{"compound": "potassium indium chloride K2InCl5", "space_group": "C2, monoclinic", "method": "r2SCAN meta-GGA", "effective mass of electrons [m0]": 0.73}
{"compound": "sodium bismuth indium telluride Na2BiInTe4", "space_group": "P2/m, monoclinic", "method": "HSE06 hybrid DFT", "calculated energy gap [eV]": 0.6}
{"compound": "In3Ga3Sb2As2P2", "space_group": "Cm, monoclinic", "method": "HSE12", "mean atomic volume [Å^3/atom]": 26}
{"compound": "Li2CdSiSe2STe", "space_group": "Cm, monoclinic", "system": "(001) in-plane biaxial strain of +2.4%, no out-of-plane cell relaxation", "method": "DFT (PBEsol)", "calculated E_g^dir [eV]": 1.616}